First-principles data

r2SCAN meta-GGA gives Ag8In2Sb (C2/m) a formation enthalpy of 0.08 eV per atom.

optB88-vdW predicts that Ni₂Cu₂Zn (R3̄m) (remark: doubtful: it includes the strain energy of another functional's geometry) has a formation enthalpy of 0.01 eV per atom.

DFT (PBEsol) gives sulvanite NbCu3Te4 (P-43m) a formation enthalpy of -0.22 eV per atom.

r2SCAN meta-GGA predicts that Y₂Zn₂Cu (C2/m) has a formation enthalpy of -0.35 eV per atom.

DFT (PBEsol) predicts that Ni₅Al (Pmmn) has a formation enthalpy of -0.28 eV per atom.

PET-OMat-S+D3(BJ) (machine-learned potential) gives MgZnHg₄S₆ (Cm) a formation enthalpy of -0.52 eV per atom.

DFT (PBEsol) gives BaCo₂Si (Pmmn) a formation enthalpy of -0.23 eV per atom.

r2SCAN meta-GGA gives Pt₆FeIr (P3̄m1) a formation enthalpy of -0.05 eV per atom.

rVV10 predicts that CdSnBi2 (P4/mmm) has a formation enthalpy of 0.09 eV per atom.

DFT (PBEsol) predicts that Y2SiCrO8 (I-4) has a formation enthalpy of -2.90 eV per atom.

RPA@r²SCAN predicts that B₅AlN₄P₂ (R3) has a formation enthalpy of -0.62 eV per atom.

MACE-MPA-0 (machine-learned potential) predicts that BaAu₂Si (P6₃/mmc) has a formation enthalpy of -0.43 eV per atom.

DFT (PBEsol) predicts that BaPdSi (P2₁3) has a formation enthalpy of -0.77 eV per atom.

DFT (PBEsol) predicts that WHf₃S₄Se₄ (R3m) has a formation enthalpy of -1.15 eV per atom.

BLYP predicts that LaPd₃Ni₂ (P6/mmm) (remark: doubtful: it includes the strain energy of another functional's geometry) has a formation enthalpy of -0.42 eV per atom.

HSE06 hybrid DFT gives Mo₂NiCuAl₆ (Amm2) (remark: doubtful: it includes the strain energy of another functional's geometry) a formation enthalpy of -0.21 eV per atom.